Calculated properties

compound	symmetry	system	method	remark	Q (V_Mo mechanism, equilibrium, Mo-rich, from the most stable site) [eV]	equilibrium activation energy for diffusion by the Mo vacancy mechanism, relative to its most stable site (C-rich limit) [eV]
MoC	P-6m2	dissolved Na, rich limits set by the pure elements or spontaneous vacancies, ignoring other compounds	RPBE on r2SCAN geometries	the same calculation in r2SCAN missed its lab check; this route is in doubt	7.90	7.53